orthorhombic Ca2SnSe2S (space group Imm2, No. 44) / TPSSh / calculated energy gap: 1.82 eV
monoclinic La6Al3GaGe2 (space group C2, No. 5) / HSE03 / calculated energy gap: 0.00 eV
HgPb3Sn2Te6 (space group C2/m) / optB86b-vdW / calculated energy gap: 0.00 eV
tetragonal Ga2Se2Te (space group I41md, No. 109), (110) plane strained biaxially by -3% / DFT-PBEsol / calculated energy gap: 1.40 eV
monoclinic InGaAl2Sb2As2 (space group Cm, No. 8), +1.2% uniaxial strain parallel to [010] / DFT-HSE06 / calculated energy gap: 0.93 eV
monoclinic Li2InGaSe2Te2 (space group C2, No. 5) / DFT-PBEsol / calculated energy gap: 1.67 eV
tetragonal Li2TlBiO4 (space group I-42m, No. 121) / DFT-HSE06 / calculated energy gap: 2.16 eV
trigonal NaInSnF6 (space group P312, No. 149), (0001) plane strained biaxially by -0.5% / DFT-HSE06 / calculated energy gap: 4.43 eV
triclinic Zn6Se2TeS3 (space group P1, No. 1) / DFT-HSE06 / calculated energy gap: 2.56 eV
MnRu2Sn (space group R-3m), on the lattice of MnRu2Ga / PBEsol+DMFT / calculated energy gap: 0.00 eV
orthorhombic BaSrLa2Pt8 (space group Immm, No. 71), in the unit cell of BaSrLa2Au8 / DFT-HSE06 / calculated energy gap: 0.00 eV
orthorhombic La2RhPtGa6 (space group Amm2, No. 38) / DFT-HSE06 / calculated energy gap: 0.00 eV